Simulation summary

According to r2SCAN, Ce3ZnS6 (space group Cmc21, #36) has a volume of 24.4 Å³/atom. At the r2SCAN level, Y2Ni4Ga3Ge (space group P-4m2, #115) shows a volume of 15.9 Å³/atom. According to r2SCAN, CoNi6Sn (space group P-6m2, #187) has a volume of 11.6 Å³/atom. According to r2SCAN+rVV10, Cs3TlIn2Br6 (space group C2/m, #12) has a volume of 41.0 Å³/atom.